crystal, symmetry, case, method, result
La₂AlInGeSi, Imm2, -0.75% axial strain in the [100] direction, PET-OMat-S (machine-learned potential), energy relative to the unstrained structure 0.278 meV/atom; uniaxial stress σ (positive in tension) -0.498 GPa
BaAg₂SnSe₄, I222, -3% axial strain in the [001] direction, PBE0, calculated direct band gap 1.698 eV
HfTi₃Si₈, Pmm2, -, PBEsol, electronic DOS in a window of about ±0.4 eV centered on the Fermi energy 0.270 states/eV per atom
NaZnHCl₂, Pmmm, 10 GPa, PBEsol, atomic volume 14.3 A^3/atom